Computed values

Formula	Symmetry	Case	Method	Remark	Result
HgZn4Te4S	I-4	-	DFT (LDA)	-	minimum optical phonon frequency ω$_{min}$ at the Γ point (imaginary modes negative) 47.68 cm^-1
tetragonal AlAgZr$_2$	No. 139	-	TM	-	E$_f$ -0.23 eV atom⁻¹
rhombohedral Cd$_3$Mg$_2$S$_3$Se$_2$	No. 160	-	DFT-HSE06	without LO-TO splitting	maximum zone-center phonon frequency (no LO-TO splitting) 363 cm^-1
monoclinic ordered GeS$_{0.5}$Te$_{1.5}$	No. 8	(001) in-plane biaxial strain of +1.6%, no out-of-plane cell relaxation	rVV10	doubtful: a control may not isolate what it is meant to, or may not be quite as described	minimum optical phonon frequency ω$_{min}$ at the Γ point (imaginary modes negative) 46.36 cm^-1